Simulation summary

With r2SCAN+U, we obtain for Cu1 O4 Ti1 Zn1 (space group Imma, #74) a lowest zone-centre optical mode frequency of 65 cm-1.

Calculations on Hg3 Mo1 O4 (space group P2/c, #13) with r2SCAN+rVV10 yield a lowest zone-centre optical mode frequency of 29 cm-1 and a maximum zone-center phonon frequency with LO-TO splitting of 925 cm-1.

With r2SCAN+U, we obtain for Cu2 O8 Ti3 (space group C2/m, #12) a lowest zone-centre optical mode frequency of 95 cm-1.

With r2SCAN+U, we obtain for NbMoO4 (space group I41md) a lowest zone-centre optical mode frequency of 94 cm-1.

Calculations on K2 Na1 S3 Sb1 Se1 (space group Cm, #8) with r2SCAN+rVV10 yield a lowest zone-centre optical mode frequency of 72 cm-1, a maximum zone-center phonon frequency with LO-TO splitting of 388 cm-1 and a mean wavenumber of the polar vibrational modes of 108 cm-1.

With r2SCAN+rVV10, we obtain for Mg3VS4 (space group Pm-3m) a lowest zone-centre optical mode frequency of 120 cm-1.

With r2SCAN+rVV10, we obtain for Mg1 S3 Te1 (space group R3c, #161) a lowest zone-centre optical mode frequency of 94 cm-1, a maximum zone-center phonon frequency with LO-TO splitting of 362 cm-1 and a mean wavenumber of the polar vibrational modes of 153 cm-1.

With DFT-r2SCAN, we obtain for Re2 Ta1 V1 (space group Fm-3m, #225) a lowest zone-centre optical mode frequency of 177 cm-1 and a highest Γ-point phonon frequency without LO–TO splitting of 240 cm-1.

Calculations on Pb2 Sb1 Te8 Y3 (space group C2/m, #12) with r2SCAN+rVV10 yield a lowest zone-centre optical mode frequency of 27 cm-1, a maximum zone-center phonon frequency with LO-TO splitting of 192 cm-1 and a mean wavenumber of the polar vibrational modes of 57 cm-1.

Calculations on In3AsSe3 (space group Cm) with r2SCAN+rVV10 yield a lowest zone-centre optical mode frequency of 24 cm-1, a maximum zone-center phonon frequency with LO-TO splitting of 253 cm-1 and a largest eigenvalue of the static dielectric tensor of 18.3.

With r2SCAN+U, we obtain for Mn3 O8 Ti1 (space group Pm, #6) a lowest zone-centre optical mode frequency of 54 cm-1.

Calculations on As1 Nd1 Se1 (space group Amm2, #38) with r2SCAN+rVV10 yield a lowest zone-centre optical mode frequency of 66 cm-1 and a maximum zone-center phonon frequency with LO-TO splitting of 220 cm-1.